DFT results

pentatitanium trisilicide (P6_3/mcm), Os diffusion by exchange with a vacancy, substitutional on the Ti site, paired with V_Ti; r²SCAN; magnetic moment of Os (in the lowest state): 0.02 μB; relaxation volume (in the lowest state): -12.7 Å³; shortest Os-Si distance (in the lowest state): 2.50 Å; shortest Os-Ti distance (in the lowest state): 2.56 Å